DFT (r2SCAN) gives BiBr6Li3 in C2 a density of 4.32 g/cm³, an energy above competing phases of 10 meV/atom and a cohesive energy of 2.87 eV/atom. DFT (r2SCAN) predicts that Ti2Ge3Si in Pmma has a density of 6.06 g/cm³, an energy above competing phases of 54 meV/atom, a cohesive energy of 4.71 eV/atom and a states at Fermi level of 0.24 per eV per atom. r2SCAN+rVV10 predicts that BeO in Pm-3n has a density of 2.49 g/cm³, an energy above competing phases of 129 meV/atom and a cohesive energy of 6.24 eV/atom. When BeO (P63mc) is measured, the cohesive energy is 282.8 kcal/mol. When BeO (alpha, hexagonal, P63mc) is measured, the density is 3 g/cm³. r2SCAN+rVV10 gives MAX-phase CGeTi2 a density of 5.67 g/cm³, an energy above competing phases of -3 meV/atom, a cohesive energy of 6.32 eV/atom and a states at Fermi level of 0.39 per eV per atom. In the lab, CGeTi2 (P63/mmc) shows a density of 5.68 g/cm³ (theoretical density from lattice parameters). r2SCAN+rVV10 gives CuGa3Sc2 in Pmm2 a density of 5.97 g/cm³, an energy above competing phases of 30 meV/atom, a cohesive energy of 4.22 eV/atom and a states at Fermi level of 0.58 per eV per atom. r2SCAN+rVV10 gives Ag2HgSnTe2Se2 in C2 a density of 6.48 g/cm³, an energy above competing phases of 41 meV/atom and a cohesive energy of 2.82 eV/atom. DFT (r2SCAN) predicts that Ag3Hf20Sn12V in P-31m has a density of 11.88 g/cm³, an energy above competing phases of 54 meV/atom, a cohesive energy of 5.35 eV/atom and a states at Fermi level of 0.64 per eV per atom. DFT-LDA gives Hf3NSn in Cmcm a density of 13.19 g/cm³, an energy above competing phases of -13 meV/atom and a states at Fermi level of 0.48 per eV per atom. DFT (r2SCAN) gives BiGe15O56Sc16 in R-3m a density of 5.36 g/cm³, an energy above competing phases of 38 meV/atom and a cohesive energy of 5.94 eV/atom. DFT (r2SCAN) predicts that BaAl2O4 in Pnma has a density of 5.15 g/cm³ and a cohesive energy of 5.95 eV/atom. In experiments on BaAl2O4 (P63), the density is 3.99 g/cm³. DFT (r2SCAN) predicts that Ir3Si2 in Pnma has a density of 14.28 g/cm³, an energy above competing phases of 273 meV/atom and a states at Fermi level of 0.50 per eV per atom. In experiments on Ir3Si2 (hexagonal, P63/mmc), the density is 15.22 g/cm³. DFT (r2SCAN) gives Al4Ge2La2Rh in I4/mmm a density of 5.61 g/cm³, an energy above competing phases of 3 meV/atom, a cohesive energy of 4.76 eV/atom and a states at Fermi level of 0.36 per eV per atom. r2SCAN+rVV10 gives ordered Mg0.75Hg0.25S in P-43m a density of 3.59 g/cm³, an energy above competing phases of 57 meV/atom and a cohesive energy of 3.59 eV/atom. DFT (r2SCAN) gives LaPt8 in I4/mmm a density of 18.64 g/cm³, an energy above competing phases of 249 meV/atom, a cohesive energy of 5.79 eV/atom and a states at Fermi level of 1.04 per eV per atom. DFT (r2SCAN) predicts that BaCuSn3 in I4mm has a density of 6.87 g/cm³, a cohesive energy of 3.56 eV/atom and a states at Fermi level of 0.25 per eV per atom. r2SCAN+rVV10 predicts that half-Heusler BiCoHf has a density of 12.93 g/cm³, an energy above competing phases of -55 meV/atom and a cohesive energy of 5.08 eV/atom. DFT (r2SCAN) predicts that Ag3Al2Rb in Cmcm has a density of 5.58 g/cm³, an energy above competing phases of -22 meV/atom, a cohesive energy of 2.85 eV/atom and a states at Fermi level of 0.27 per eV per atom. DFT (PBEsol) predicts that Hf3N4Y in P63/mmc has a density of 11.77 g/cm³, an energy above competing phases of 27 meV/atom and a states at Fermi level of 0.27 per eV per atom. r2SCAN+rVV10 predicts that GaGeNb in Cmcm has a density of 8.07 g/cm³, an energy above competing phases of 16 meV/atom, a cohesive energy of 5.00 eV/atom and a states at Fermi level of 0.24 per eV per atom. DFT (r2SCAN) predicts that Au4Al in P213 (no spin) has a density of 15.93 g/cm³, a cohesive energy of 3.67 eV/atom and a states at Fermi level of 0.282 per eV per atom. Experiment gives Au4Al (cubic, P4132) a density of 16.2 g/cm³. r2SCAN+rVV10 predicts that sulvanite-type Cu3TaTe4 has a density of 7.12 g/cm³, an energy above competing phases of -70 meV/atom and a cohesive energy of 4.14 eV/atom. DFT (r2SCAN) predicts that YNi5 in P6/mmm has a density of 7.99 g/cm³, an energy above competing phases of -33 meV/atom, a cohesive energy of 4.84 eV/atom and a states at Fermi level of 0.72 per eV per atom. Experimentally, it has a density of 7.76 g/cm³ (CaCu5 type, X-ray density from lattice constants). DFT (r2SCAN) predicts that AgCu4Tb in F-43m has a density of 9.74 g/cm³, an energy above competing phases of -37 meV/atom and a states at Fermi level of 0.54 per eV per atom. DFT (r2SCAN) predicts that Be8NiS16Zn7 in P1 has a density of 3.38 g/cm³, an energy above competing phases of 57 meV/atom and a cohesive energy of 3.90 eV/atom.